ωB97M-V//r²SCAN+rVV10 run on MoO₂Cl₂ adsorbed on bare Si(111), with adatoms and rest atoms (2×2), 0.65 intact molecules per nm² (remark: the same calculation in r2SCAN+rVV10 missed its lab check; not fully relaxed; at best metastable, as a reacted form is lower in r2SCAN+rVV10) finished: adsorption energy E_ads (negative = exothermic) = -3.73 eV